Computed values

V7Ru (#139) (-4.5% [001] uniaxial strain) was studied in PBEsol+DMFT, where its largest lasting magnetic moment of any d shell in the paramagnetic regime equals 0.290 μ_B, its maximum instantaneous local moment of a d shell equals 1.898 μ_B and its effective mass enhancement equals 1.262. Within PBEsol+DMFT, CuWS4 (#13) is found to have a largest lasting magnetic moment of any d shell in the paramagnetic regime of 0.010 μ_B, a maximum instantaneous local moment of a d shell of 0.309 μ_B and an effective mass enhancement of 1.001. ZrMnPd6 (P4/mmm) was studied in PBEsol+DMFT, where its largest lasting magnetic moment of any d shell in the paramagnetic regime equals 4.085 μ_B and its maximum instantaneous local moment of a d shell equals 4.164 μ_B. Rh3Te2 (#155) was studied in PBEsol+DMFT, where its largest lasting magnetic moment of any d shell in the paramagnetic regime equals 0.064 μ_B, its maximum instantaneous local moment of a d shell equals 1.169 μ_B and its effective mass enhancement equals 1.134.